RuRh2Co2Al5 (Cm, monoclinic), (010) surface plane, 4.1 Å film by r²SCAN+rVV10 => work function 4.74 eV
Ti3CuAl2 (P2/m, monoclinic), (001) surface plane, 13.7 Å film by r2SCAN => work function 4.25 eV
VSn2 (P6422, hexagonal), (0001) surface plane, 12.1 Å film by PBEsol (remark: doubtful) => work function 4.21 eV
ZrPdGe (Pnma), (001) surface, 11.5 Å film by r²SCAN+D3(BJ)-ATM => work function 3.56 eV
VO (R-3m, rhombohedral), (11-20) surface plane, 9.2 Å film by r2SCAN (remark: doubtful) => work function 3.44 eV
Pd2InGa (P4/mmm), (110) surface, 8.7 Å film by MVS => work function 4.51 eV
NbS2 (P-6m2, hexagonal), 2D sheet, 1 layer by vdW-DF-C09 => work function 6.08 eV
MnNb2S6, 2D sheet by HSE06 (remark: doubtful: this k-mesh is coarse for a metal) => work function 6.04 eV
ZrAu2 (I4/mmm, tetragonal), (100) surface plane, 7.1 Å film by BEEF-vdW => work function 4.28 eV
ScRu2Bi, film with its surfaces parallel to the (110) planes, about 9 Å thick by optPBE-vdW => work function 4.18 eV
Fe5Rh, film with its surfaces parallel to the (100) planes, about 13 Å thick, with Os for the outermost Fe by PBEsol => work function 5.31 eV
NiTa2Se6, selenium-site bromine (BrSe) (site 2 of 3) in a sheet, 1 in 18 by r2SCAN (remark: doubtful) => work function 5.07 eV
WRh5 (P-62m), (10-10) surface, 12.2 Å film by HSE06 => work function 4.24 eV
Hf2PdP2 (P63/mmc), (10-10) surface, 13.5 Å film by HSE06 => work function 3.79 eV
ordered InP0.6Sb0.4 (C2, monoclinic), (100) surface plane, 4.8 Å film by HSE06 => work function 4.16 eV
MgSc2Ir, film with its surfaces parallel to the (110) planes, about 9 Å thick (on the ordered crystal's own axes), with Co for the outermost Ir by r2SCAN => work function 3.57 eV
CoNi5Cu4 (P4/mmm, tetragonal), (110) surface plane, 3.5 Å film by r2SCAN => work function 4.81 eV
Ta6Ni7 (R-3m, rhombohedral), (10-11) surface plane, 8.2 Å film by r²SCAN+rVV10 => work function 4.42 eV
B11 TiAg (P4/nmm), (101) surface, 13.5 Å film by LDA => work function 4.42 eV
YMoO3 (Pnma), (100) surface, 11.8 Å film by LDA (remark: not the ground state; doubtful) => work function 3.48 eV
RhIn4 (P4/mmm, tetragonal), (001) surface plane, 6.0 Å film by LDA => work function 4.36 eV
NbZnGa (P4/nmm), (100) surface, 7.3 Å film by HSE06 => work function 4.40 eV
Sc2SbTe (P4/mmm, tetragonal), (110) surface plane, 14.5 Å film by r2SCAN => work function 3.54 eV
ZrMoGe (Pnma), (010) surface, 5.3 Å film by HISS => work function 4.00 eV
Y5Ir4Ni (P4/mmm, tetragonal), (110) surface plane, 9.4 Å film by HISS => work function 3.57 eV
Ru4NiSi5 (C2/m, monoclinic), (100) surface plane, 17.6 Å film by LDA => work function 5.10 eV
Ti4Fe (I4/m, tetragonal), (101) surface plane, 11.0 Å film by PBEsol => work function 3.35 eV
PtTe (P42/mmc, tetragonal), (101) surface plane, 10.2 Å film by mBEEF => work function 5.28 eV
SiAs, neutral arsenic on the silicon site (AsSi) (site 2 of 3) in a sheet, 36-atom cell by PBEsol => work function 4.06 eV
RhPd (P3m1, trigonal), (11-20) surface plane, 8.1 Å film by PBEsol => work function 4.81 eV
Fe5Pt4Pd (P4/mmm, tetragonal), (110) surface plane, 7.6 Å film by HSE06 (remark: doubtful: the cells may be in different spin or electronic states, so their differences needn't come from the stated change) => work function 4.71 eV
ordered In0.5Ga0.5S0.25Te0.75 (R3m, rhombohedral), (11-20) surface plane, 10.4 Å film by HISS => work function 4.56 eV